Simulation summary

Crystal	System	Functional	Remark	EB(Ru 3d5/2) (EF = 0, calibrated to one experimental line) [eV]	Ru 3d5/2 binding energy shift relative to the substrate peak [eV]
Ru(0001)-(1×1)-H with H in all fcc hollows	surface Ru atom (bonded to 2 H and 9 Ru; level with the adsorbate-free surface's top heavy atom) beside reacted Hf(OEt)4 (turned into C8H21HfO4 (with H from the slab, on Ru)), coverage 0.63 × 10¹⁴ cm⁻²	PBEsol ΔSCF on r²SCAN+rVV10 geometries	its lab check passed, but had no case like this; other products may be lower	279.79	-0.21